Relaxed structures from a DFT study of the gas-phase silylation Ir(acac)3 + SiH4 → Ir(SiH3)(acac)2 + Hacac; Hacac: acetylacetone (enol), acac: acetylacetonate

They can include metastable forms and fragments. Learned potentials proposed many of the starting structures.

A free molecule (10 C, 17 H, 1 Ir, 4 O and 1 Si atoms, singlet), relaxed in ωB97X-D3(BJ):
33
pbc="F F F"
Ir -0.159 -0.305 0.017
C -3.595 1.386 -1.898
H -3.892 1.476 -2.951
H -3.533 2.389 -1.449
H -4.365 0.827 -1.345
C -2.266 0.694 -1.731
O -1.917 0.523 -0.517
C -1.54 0.301 -2.87
H -1.987 0.531 -3.836
C -0.314 -0.388 -2.892
C 0.301 -0.769 -4.215
H 1.265 -0.248 -4.321
H 0.512 -1.849 -4.218
H -0.344 -0.516 -5.066
O 0.37 -0.746 -1.877
C -0.597 0.21 4.239
H -1.57 -0.289 4.364
H -0.785 1.294 4.222
H 0.053 -0.034 5.089
C 0.003 -0.201 2.918
O -0.755 0.007 1.914
C 1.292 -0.763 2.884
H 1.806 -0.861 3.84
C 1.954 -1.284 1.757
C 3.295 -1.955 1.924
H 3.24 -2.975 1.516
H 3.616 -1.996 2.973
H 4.043 -1.405 1.333
O 1.528 -1.261 0.556
Si 0.898 1.695 -0.072
H 0.58 2.404 -1.347
H 2.379 1.53 0.003
H 0.487 2.578 1.057

The products' complex (15 C, 25 H, 1 Ir, 6 O and 1 Si atoms, singlet), relaxed in ωB97X-D3(BJ):
48
pbc="F F F"
Ir 0.585 -1.432 -0.315
C 0.984 -2.041 -4.537
H 1.292 -3.097 -4.507
H 0.3 -1.881 -5.381
H 1.894 -1.44 -4.686
C 0.364 -1.669 -3.213
O 1.112 -1.891 -2.206
C -0.936 -1.134 -3.181
H -1.435 -1.005 -4.142
C -1.675 -0.78 -2.039
C -3.07 -0.23 -2.216
H -3.574 -0.664 -3.091
H -3.662 -0.414 -1.309
H -3.005 0.86 -2.37
O -1.281 -0.857 -0.83
C -2.822 0.528 1.946
H -2.419 -0.316 1.366
H -3.809 0.789 1.532
H -2.92 0.239 3.001
C -1.873 1.689 1.811
O -1.203 2.073 2.79
C -1.758 2.338 0.522
H -2.337 1.967 -0.322
C -0.917 3.406 0.354
C -0.727 4.129 -0.941
H 0.331 4.066 -1.239
H -1.351 3.7 -1.736
H -0.975 5.194 -0.81
O -0.186 3.887 1.349
C 0.186 -0.832 3.902
H 0.89 -0.948 4.736
H -0.694 -1.47 4.076
H -0.169 0.21 3.851
C 0.803 -1.2 2.579
O 0.006 -1.118 1.585
C 2.15 -1.603 2.524
H 2.695 -1.607 3.468
C 2.843 -2.076 1.396
C 4.26 -2.571 1.544
H 4.322 -3.605 1.172
H 4.92 -1.956 0.913
H 4.611 -2.534 2.584
O 2.39 -2.146 0.206
Si 1.412 0.666 -0.525
H 2.853 0.629 -0.906
H 1.299 1.428 0.749
H 0.688 1.416 -1.594
H -0.393 3.301 2.142
